Calculated properties

With r2SCAN+rVV10, we obtain for a Pca2_1 HfO2(001) ferroelectric capacitor with IrAl(110) top and bottom electrodes in short circuit (8 cation planes thick, CsCl-type IrAl strained to fit the film, abrupt single-domain model, polarization counted from cubic fluorite) (remark: not checked against measurements; sensitive to the k-mesh) an electric displacement field at the center of the film of 56.4 μC/cm².